DFT-r2SCAN run on ZrCoGa (space group P-62m), (11-20) surface, ending in half a plane of Ga over 2 Zr finished: E_vac − EF = 3.2 eV
DFT-r2SCAN run on La2Rh3Ir (space group R-3m), (01-12) surface, ending in RhIr over La finished: E_vac − EF = 4.0 eV
DFT-r2SCAN run on CaYAu2Ga4(011) (space group #38), top layer a half-occupied layer of Ca, then Au finished: E_vac − EF = 3.6 eV
DFT-r2SCAN run on MnB4 (manganese tetraboride) (space group #71), (110) face, top layer 2 B, then Mn finished: E_vac − EF = 4.9 eV